Computed values

formula, space group, theory, result
LiLa2AuO2Se2, "P-4m2, tetragonal", LDA+SOC, theoretical min. direct gap 1.027 eV
Mg2HfZrN4, P2/m, DFT-PBEsol, bulk modulus K 190 GPa
Mg4Hg2Se2TeS3, "C2, monoclinic", DFT-r2SCAN, effective mass of electrons 0.19 m₀
barium magnesium silicide (BaMgSi3), "I-4m2, tetragonal", AM05, heat of formation -0.20 eV per atom